Simulation summary

r²SCAN+rVV10 on rescaled PBEsol geometries predicts that the O adatom on the (110) surface of W (No. 229) (unreconstructed, with the step along [1-11], on the vicinal (5 4 -1) surface with terraces 11.6 Å wide, one O per 8.2 Å of step) (remark: this method missed its lab check) has a step-edge binding energy E_b (most favourable terrace site to most favourable step site, positive for attraction to the step) of 0.34 eV, a ΔE_step per unit step length (O, terrace → step) of -41 meV/Å, a log10 of the step-to-terrace site occupancy ratio (most stable site of each, dilute Boltzmann estimate at 25 °C) of 5.7, a log10 of the step-to-terrace site occupancy ratio (most stable site of each, dilute Boltzmann estimate at 200 °C) of 3.6 and a log10 of the step-to-terrace site occupancy ratio (most stable site of each, dilute Boltzmann estimate at 400 °C) of 2.5.